{"formula": "Sr2ScGaO5 (strontium scandium gallium oxide)", "sg": "#46", "xc": "DFT-r2SCAN", "rms atomic displacement of strontium per Cartesian direction at 298 K [Å]": 0.085, "rms atomic displacement of scandium per Cartesian direction at 298 K [Å]": 0.070, "rms atomic displacement of gallium per Cartesian direction at 298 K [Å]": 0.069, "rms atomic displacement of oxygen per Cartesian direction at 298 K [Å]": 0.091}
{"formula": "ordered ZnSiAs1.5P0.5", "sg": "#5", "xc": "DFT-r2SCAN", "Raman shift Δν̃ of the most intense peak [cm⁻¹]": 287, "percentage of the total Raman spectral area in the strongest line": 19, "Raman scattering efficiency S of the strongest mode [×10⁻⁹ per cm per sr]": 730, "Raman scattering efficiency integrated over the whole spectrum [×10⁻⁹ per cm per sr]": 3700, "⟨ε∞⟩": 10.58}
{"formula": "BaCoN3 (barium cobalt nitride)", "sg": "#12", "xc": "DFT-r2SCAN", "phonon free energy at 50 K [meV atom⁻¹]": 73, "phonon free energy at 100 K [meV atom⁻¹]": 70, "phonon free energy at 200 K [meV atom⁻¹]": 55, "phonon free energy at 298 K [meV atom⁻¹]": 32, "phonon free energy at 600 K [meV atom⁻¹]": -73, "phonon free energy at 1000 K [meV atom⁻¹]": -267}
{"formula": "LaGeBO5", "sg": "#144", "xc": "DFT-r2SCAN", "remark": "signs depend on the cell's orientation", "r33 (electronic contribution) [pm/V]": 0.29, "r11 (electronic contribution) [pm/V]": -0.32, "r22 (electronic contribution) [pm/V]": -0.17, "r51 (electronic contribution) [pm/V]": -0.18, "r41 (electronic contribution) [pm/V]": 0.00, "r13 (electronic contribution) [pm/V]": -0.19}
{"formula": "K2AgSb (potassium silver antimonide)", "sg": "#63", "xc": "r2SCAN+rVV10 and r2SCAN", "effective longitudinal optical phonon frequency [meV]": 15}
{"formula": "Sr3TeS2", "sg": "#164", "case": "valence-band holes", "xc": "HSE06 with spin–orbit coupling", "S at carrier concentration 1e+18 cm⁻³ and T = 300 K [μV/K]": 460, "S at carrier concentration 1e+19 cm⁻³ and T = 300 K [μV/K]": 266, "S at carrier concentration 1e+20 cm⁻³ and T = 300 K [μV/K]": 98, "S at carrier concentration 1e+21 cm⁻³ and T = 300 K [μV/K]": 19}
{"formula": "CsBiO2 (cesium bismuth oxide)", "sg": "#15", "case": "evaluated at temperature T = 300 K", "xc": "DFT-r2SCAN", "lattice component of thermal conductivity (κl) [W/(m·K)]": 1.4, "lattice thermal conductivity κ_pure of isotopically pure material [W/(m·K)]": 1.4, "phonon thermal conductivity κph in grains of size 100 nm [W/(m·K)]": 1.1, "phonon thermal diffusivity [mm²/s]": 0.91, "isochoric volumetric heat capacity [MJ/(m³ K)]": 1.49, "heat-capacity-weighted anharmonic phonon linewidth as a percentage of frequency": 4.8}
{"formula": "Y3MgIn2", "sg": "Cmmm", "xc": "DFT-r2SCAN", "ωp [eV]": 3.0, "Fermi velocity vF (rms) [×10⁶ m/s]": 0.41, "Allen–Dynes logarithmically averaged phonon energy [meV]": 12, "λ-weighted rms phonon frequency √⟨ω²⟩ [meV]": 15, "λ⟨ω²⟩ [meV²]": 47, "energy below which phonons contribute 50% of the EPC constant λ [meV]": 12}
{"formula": "NaGeO(AsO4)", "sg": "#15", "case": "evaluated at temperature T = 600 K", "xc": "DFT-r2SCAN", "κL,a [W/(m·K)]": 2.8, "LTC along the b-axis [W/(m·K)]": 2.7, "lattice thermal conductivity along the c axis [W/(m·K)]": 3.5}
{"formula": "Ta2Si (tantalum silicide)", "sg": "#140", "xc": "DFT-r2SCAN", "average linear CTE at 100 K [ppm/°C]": 3.4, "average linear CTE at 200 K [ppm/°C]": 4.9, "average linear CTE at 300 K [ppm/°C]": 5.5, "average linear CTE at 400 K [ppm/°C]": 5.8, "average linear CTE at 500 K [ppm/°C]": 5.9, "average linear CTE at 700 K [ppm/°C]": 6.1}
{"formula": "YInTeSe", "sg": "#160", "case": "evaluated at temperature T = 300 K", "xc": "r2SCAN+rVV10", "median MFP of heat-carrying phonons [nm]": 13, "median vg of heat-carrying phonons [km/s]": 1.5, "median heat-carrier lifetime [ps]": 8.7}
{"formula": "Ag2HgSiSe4", "sg": "#121", "xc": "HSE06 with spin–orbit coupling", "intrinsic Seebeck coefficient along the a axis at 600 K [μV/K]": -510, "intrinsic Seebeck coefficient along the a axis at 900 K [μV/K]": -347, "Sc (undoped, 600 K) [μV/K]": -698, "Sc (undoped, 900 K) [μV/K]": -436}
{"formula": "AgZnPdF6", "sg": "C2/c", "case": "at 300 K", "xc": "DFT-r2SCAN", "κL,a [W/(m·K)]": 1.6, "LTC along the b-axis [W/(m·K)]": 1.8, "lattice thermal conductivity along the c axis [W/(m·K)]": 0.89}
{"formula": "zircon (ZrSiO4)", "case": "valence-band holes", "xc": "r2SCAN with spin–orbit coupling", "S at carrier concentration 1e+18 cm⁻³ and T = 300 K [μV/K]": 640, "S at carrier concentration 1e+19 cm⁻³ and T = 300 K [μV/K]": 442, "S at carrier concentration 1e+20 cm⁻³ and T = 300 K [μV/K]": 248, "S at carrier concentration 1e+21 cm⁻³ and T = 300 K [μV/K]": 95}
{"formula": "CaLa2S4 (calcium lanthanum sulfide)", "sg": "#122", "xc": "DFT-r2SCAN", "maximum longitudinal piezoelectric stress coefficient [C m⁻²]": 0.43, "maximum d33 over all directions [pC/N]": 7.2, "maximum shear piezoelectric charge constant [pC/N]": 15.0, "hydrostatic piezoelectric strain coefficient (magnitude) [pC/N]": 0.0, "longitudinal piezoelectric g constant maximised over direction [mV m/N]": 37.9, "maximum k_t² [%]": 0.9}
{"formula": "CrBr2 (chromium bromide)", "sg": "#12", "xc": "r2SCAN+U+rVV10", "phonon free energy at 50 K [meV atom⁻¹]": 24, "phonon free energy at 100 K [meV atom⁻¹]": 17, "phonon free energy at 200 K [meV atom⁻¹]": -8, "phonon free energy at 298 K [meV atom⁻¹]": -45, "phonon free energy at 600 K [meV atom⁻¹]": -202, "phonon free energy at 1000 K [meV atom⁻¹]": -469}
{"formula": "ordered Hg0.5Cd0.5O", "sg": "#166", "case": "valence-band holes", "xc": "HSE06 with spin–orbit coupling", "S at carrier concentration 1e+18 cm⁻³ and T = 600 K [μV/K]": 802, "S at carrier concentration 1e+19 cm⁻³ and T = 600 K [μV/K]": 604, "S at carrier concentration 1e+20 cm⁻³ and T = 600 K [μV/K]": 405, "S at carrier concentration 1e+21 cm⁻³ and T = 600 K [μV/K]": 210}
{"formula": "SrZnCl4 (strontium zinc chloride)", "sg": "#88", "case": "valence-band holes", "xc": "HSE06 with spin–orbit coupling", "S at carrier concentration 1e+18 cm⁻³ and T = 900 K [μV/K]": 810, "S at carrier concentration 1e+19 cm⁻³ and T = 900 K [μV/K]": 612, "S at carrier concentration 1e+20 cm⁻³ and T = 900 K [μV/K]": 414, "S at carrier concentration 1e+21 cm⁻³ and T = 900 K [μV/K]": 217}
{"formula": "gillespite I (BaFeSi4O10)", "xc": "r2SCAN+U and HSE06", "static dielectric constant": 7}
{"formula": "MnPdO4 (manganese palladium oxide)", "sg": "#12", "case": "evaluated at temperature T = 300 K", "xc": "r2SCAN+U+rVV10", "lattice component of thermal conductivity (κl) [W/(m·K)]": 120, "lattice thermal conductivity κ_pure of isotopically pure material [W/(m·K)]": 130, "phonon thermal conductivity κph in grains of size 100 nm [W/(m·K)]": 51, "phonon thermal diffusivity [mm²/s]": 45, "isochoric volumetric heat capacity [MJ/(m³ K)]": 2.66, "heat-capacity-weighted anharmonic phonon linewidth as a percentage of frequency": 0.27}
{"formula": "Sr3Al2Si2 (strontium aluminum silicide)", "sg": "#71", "xc": "r2SCAN with spin–orbit coupling", "remark": "The undoped crystal's own electrons and holes change the coefficient by 10 μV/K or more up to 10²¹ per cm³ at 300 K, up to 10²¹ at 600 K and up to 10²¹ at 900 K, and the second set's often at heavier doping and lower temperature too. Those values, of which some even have their sign reversed, hang on the overlap, and on giving electrons and holes the same relaxation time. r2SCAN can close a real gap. HSE06 gives these bands no gap", "conductivity-to-relaxation-time ratio (undoped, a direction, 300 K) [×10¹⁸ per Ω m s]": 190, "conductivity-to-relaxation-time ratio (undoped, a direction, 600 K) [×10¹⁸ per Ω m s]": 190, "conductivity-to-relaxation-time ratio (undoped, a direction, 900 K) [×10¹⁸ per Ω m s]": 180, "intrinsic b-axis conductivity normalised by the relaxation time τ at 300 K [×10¹⁸ per Ω m s]": 140, "intrinsic b-axis conductivity normalised by the relaxation time τ at 600 K [×10¹⁸ per Ω m s]": 140, "intrinsic b-axis conductivity normalised by the relaxation time τ at 900 K [×10¹⁸ per Ω m s]": 130}
{"formula": "ScNbO4 (scandium niobium oxide)", "sg": "#30", "case": "evaluated at temperature T = 300 K", "xc": "DFT-r2SCAN", "ω at 50% κph accumulation [cm⁻¹]": 82, "ω at 90% κph accumulation [cm⁻¹]": 233}
{"formula": "Bi2Ge2S5", "sg": "P-3m1", "xc": "r2SCAN+rVV10 and r2SCAN", "⟨ε∞⟩": 16.60}
{"formula": "BiCrTiO6 (bismuth chromium titanium oxide)", "sg": "#102", "case": "evaluated at temperature T = 600 K", "xc": "r2SCAN+U", "κL,a [W/(m·K)]": 4.5, "LTC along the b-axis [W/(m·K)]": 4.5, "lattice thermal conductivity along the c axis [W/(m·K)]": 5.0}